{"compound": "Ga2Al2PSb3", "space_group": "C2", "method": "r²SCAN", "bulk modulus [GPa]": 62}
{"compound": "tetragonal GaRu₂Sc₃", "space_group": "P4/mmm", "method": "MACE-MPA-0 (machine-learned potential)", "bulk modulus [GPa]": 109}